DFT results

crystal & space group & case & functional & remark & result \\
\hline
Li$_{2}$RbCs$_{3}$P$_{2}$ & Pm & [100] axis strained uniaxially by +3% & DFT (PBEsol) & doubtful & static k value 15.0 \\
Si$_{5}$C$_{3}$SnGe & Cm & - & HSE06 hybrid DFT & - & atomic volume 14.0 Å3/atom \\
Zr$_{2}$N & P4$_{2}$/mnm & - & DFT (PBEsol) & - & ρ$_{0λ}$ along c 8.600 10⁻¹⁶ Ω m² \\
Fe5SiAs & P4/mmm & - & HSE06 hybrid DFT & - & calculated band gap 0.00 eV \\
V$_{2}$GaInO$_{8}$ & C2/m & - & HLE16 & - & calculated band gap 2.92 eV \\
HgFe$_{2}$Y$_{3}$ & P4/mmm & - & HSE06 hybrid DFT & not the ground state & net magnetic moment μ 0.93 Bohr magnetons per atom \\
BaCaZn2Sn2 & P-3m1 & - & DFT (PBEsol) & - & atomic volume 26.3 Å3/atom \\
PbSi$_{5}$ & C2/m & - & r2SCAN meta-GGA & - & ΔH$_{f}$ 0.18 eV/atom \\